DFT results

Task: estimate the r2SCAN+rVV10 result for Hf(NEtMe)4 adsorbed on a free monolayer of MoS2, with one top S in 16 missing (0.72 intact molecules per nm²) (remark: the gap nearly closes, so it's sensitive to the cell and method).
Answer: d<sub>min</sub>(H_ads···S_surf), nonbonded 2.80 Å, largest change in hafnium-nitrogen bond length on adsorption -0.018 Å and largest change in carbon-hydrogen bond length on adsorption 0.010 Å